HSE06 run on Cs₂VI₅Br (I4mm) finished: E_form = -1.24 eV/atom
HISS run on Ti₃V₂N₄ (C2/m), at a pressure of 4 GPa finished: electronic density of states near the Fermi level (within about 0.2 eV) = 0.154 states/eV per atom
r2SCAN+D3(BJ) run on ZrTiSnS₆ (R3) finished: volume = 21.8 Å³ per atom
HSEsol run on Mg7P3 (P63mc) finished: electronic density of states near the Fermi level (within about 0.4 eV) = 0.277 states/eV per atom
PBEsol run on monoclinic gallium(III) sulfide (Cc), +1.2% (001) biaxial strain finished: computed minimum vertical band gap = 1.643 eV; vs measured: unstrained Ga2S3 (Cc): band gap 3.2 eV
MACE-MPA-0 (machine-learned potential) run on Bi₂RuScO₆ (P4/mmm) finished: lowest q = 0 optical phonon frequency ν_opt (minus sign if imaginary) = -250.6 cm⁻¹
r2SCAN run on SrInAlF₆ (P312) finished: elastic stiffness c44 = 7.95 GPa
HSE06 run on AlVO₃ (C2/m), up-up-down spin configuration finished: net magnetization = 0.13 μB per atom
N12-SX run on In2TiF6 (P-3m1), +0.8% uniaxial strain along [1-100] finished: computed minimum vertical band gap = 3.869 eV
PBEsol run on La3Pt3Bi4 (I-43d), +2% biaxial strain in the (001) plane finished: electronic density of states near the Fermi level (within about 0.4 eV) = 0.777 states/eV per atom, energy relative to the unstrained structure = 6.825 meV atom⁻¹, half-trace of the in-plane stress tensor (compression negative) = 2.151 GPa
BEEF-vdW run on strontium metatantalate (C2/m), +1% (100) biaxial strain finished: computed minimum vertical band gap = 4.152 eV; vs measured: unstrained SrTa2O6 (orthorhombic, Pnma): band gap 4.4 eV
PBEsol run on K₅BiO₅ (C2/m) finished: E_form = -1.28 eV/atom
HSE06 run on SrSbO₃ (C2/m) finished: E_form = -2.06 eV/atom
GLLB-SC run on 2H-aluminum phosphide, -0.75% (0001) biaxial strain finished: computed minimum vertical band gap = 4.041 eV; vs measured: unstrained AlP (zincblende, F-43m): smallest direct gap 3.63 eV (4 K, optical)
HSE06 run on monoclinic barium bismuthate (C2/m), +1.5% strain applied along the [001] axis finished: distance from oxygen to the furthest atom in its first coordination sphere = 2.317 Å, mean lateral strain ε_lat = -0.468 %
HISS run on Hf₃Zr₂TaN₆ (P3m1) finished: computed band gap E_g = 0.00 eV
PBEsol run on WTa3Co7Cu (P3m1) finished: E_form = -0.14 eV/atom
HSE06 run on tetragonal calcium titanate perovskite, ε = +2.4% along [100], all other strain components zero finished: mean nearest-neighbour distance = 2.049 Å, d_min(Ca–first shell) = 2.459 Å, distance from calcium to the furthest atom in its first coordination sphere = 2.745 Å
HSE06 run on CoRuCuAl₂ (P4mm), strained +1.8% in shear between [001] and [100] finished: electronic density of states near the Fermi level (within about 0.2 eV) = 0.483 states/eV per atom
SevenNet-l3i5 (machine-learned potential) run on Zr₈C₄N (P4̄m2) finished: volume = 16.0 Å³ per atom
r2SCAN+rVV10 run on C₂H₆N₄O₂ (P2₁/c) finished: E_form = -0.37 eV/atom
PET-MAD-S 1.6+D3(BJ) (machine-learned potential) run on C₅H₅I₃GaN (P2₁/c) finished: E_form = -0.29 eV/atom
LDA run on Fe₃GaTl₂ (P4/mmm) (remark: doubtful) finished: electronic density of states near the Fermi level (within about 0.2 eV) = 1.023 states/eV per atom, spin polarisation near the Fermi level = -61.88 %
GW (G₀W₀@HSE06) run on Ge₂Sb₄SeTe₇ (Pm), strained +2.25% in shear between [010] and [001] (remark: doubtful) finished: computed minimum vertical band gap = 0.491 eV
GFN1-xTB (tight binding) run on Ga₃AlNP₃ (Amm2) finished: polycrystalline shear modulus in the Voigt-Reuss-Hill approximation = 37.28 GPa, VRH Young's modulus = 95.19 GPa, VRH Poisson's ratio = 0.277, Vickers hardness (empirical model) = 5.629 GPa, aggregate compressional wave velocity V_P = 5.812 km/s, v_t (polycrystal) = 3.229 km/s
rev-vdW-DF2 run on lutetium sulfide (R3̄m) finished: strong-absorption onset (α = 10 μm⁻¹) = 2.828 eV, reflectance R at λ = 589 nm = 24.25 %, index of refraction at 589 nm = 2.941, optical extinction coefficient at a wavelength of 589 nm = 0.000, index of refraction at 193 nm = 2.136, optical extinction coefficient at a wavelength of 193 nm = 1.784
r2SCAN run on In₃AlP₃As (Amm2) finished: D_calc = 4.489 g/cc, mean nearest-neighbour distance = 2.490 Å, length of lattice vector a = 4.129 Å, b-axis length = 8.265 Å, c-axis lattice parameter = 11.69 Å, average nearest-neighbor distance at the 4-coordinate Al site = 2.435 Å
PBEsol run on Zn₂Pb₂SSe₃ (P3m1) finished: volume = 27.9 Å³ per atom
PET-MAD-S 1.6 (machine-learned potential) run on IrPt5 (C2/m), at 16 GPa finished: volume = 14.3 Å³ per atom
sX-LDA run on body-centered cubic silver phosphate, +1.6% strain applied along the [001] axis finished: computed band gap E_g = 1.84 eV
PBEsol+DMFT run on MnPt₂Co₃ (C2/m) finished: largest local d moment surviving at long times in the paramagnet = 3.216 μB, max. instantaneous d moment = 3.475 μB
SevenNet-l3i5 (machine-learned potential) run on BaSbO₃ (C2/m) finished: volume = 15.8 Å³ per atom